Calculated properties

DFT-r2SCAN gives Au5Mg3 in P4/mmm a mean atomic volume of 17.5 Å³ per atom. DFT-r2SCAN predicts that Ti5NbSn2 in P-4m2 has a mean atomic volume of 18.2 Å³ per atom. DFT-r2SCAN predicts that AgYP2 in P4/nmm has a C_abs/V of a small sphere in water (400–700 nm) of 17 μm²/μm³ and a C_abs/V of a small sphere in water (700–1350 nm) of 7.5 μm²/μm³. DFT-r2SCAN gives InCu3 in Pmmn a reflectance at 450 nm of 42 %, a reflectance at 550 nm of 53 %, a reflectance at 633 nm of 87 % and a reflectance at 650 nm of 89 %.